{"compound": "Rh3CuAl4", "space_group": "Pmmm", "system": "Li substituting for Cu, 1 in 4", "method": "r2SCAN", "a-axis lattice constant [angstrom]": 2.956, "unit cell dimension b [angstrom]": 4.221, "c-axis lattice parameter [angstrom]": 8.472, "average of the 8 shortest interatomic distances from the doping site [angstrom]": 2.598, "relative change in mean atomic volume [%]": 0.251}
{"compound": "La3Ru", "space_group": "Pnma", "system": "Zr substituting for La (site 1 of 2), 8.33% Zr", "method": "optB86b-vdW", "N(E) within ~0.4 eV of EF [states/eV per atom]": 1.199}
{"compound": "In₃Ga₂As₄Sb(112̄0) slab", "space_group": "R3m, no. 160", "system": "8.5 Å film", "method": "PBEsol", "CBM depth below vacuum [eV]": 3.96}
{"compound": "Y₂Zn₅Si", "space_group": "P2₁/m, no. 11", "system": "Oᵢ (q = 0) defect, 32-atom cell, from the pure elements", "method": "N12", "remark": "doubtful: it includes the strain energy of another functional's geometry", "energy of formation [eV]": -3.19}
{"compound": "TaPt", "space_group": "P4/nmm, no. 129", "system": "Pt_{Ta} (q = 0) defect, 32-atom cell, Pt-rich", "method": "SevenNet-0 (machine-learned potential)", "energy of formation [eV]": -0.90}
{"compound": "InGaAl₂O₆", "space_group": "R3m, no. 160", "system": "Mg_{Ga} defect, 1 in 4", "method": "r2SCAN+rVV10", "substitutional energy [eV]": 0.50}
{"compound": "V₂MoO₆(100) slab", "space_group": "P4₂/mnm, no. 136", "system": "9.3 Å film", "method": "PBEsol", "N(E) within ~0.2 eV of EF [states/eV per atom]": 0.482, "spin polarization near the Fermi level [%]": 27.69, "largest on-site spin moment [μ_B]": 0.743}
{"compound": "Sb₃Te₂Se₂", "space_group": "C2/m, no. 12", "method": "optB88-vdW", "N(E) within ~0.2 eV of EF [states/eV per atom]": 0.392}
{"compound": "CaAuGa₆", "space_group": "P4/mmm, no. 123", "system": "Cd_{Au} defect, 1 in 4", "method": "r2SCAN", "substitutional energy [eV]": 1.35}
{"compound": "CaPdAgSi₂(100) slab", "space_group": "I4̄m2, no. 119", "system": "10.5 Å film", "method": "HSE06", "N(E) within ~0.2 eV of EF [states/eV per atom]": 0.407}
{"compound": "V₄CrMn₃", "space_group": "P4/mmm, no. 123", "system": "W_{Cr} defect, 1 in 4", "method": "HSE06", "remark": "doubtful: the average over energy may be far from the value at the Fermi level itself, and can even change the other way", "N(E) within ~0.4 eV of EF [states/eV per atom]": 0.369}
{"compound": "Ta₂Ni₃Ge", "space_group": "P6₃/mmc, no. 194", "method": "SevenNet-l3i5 (machine-learned potential)", "volume per atom [Å³/atom]": 13.4}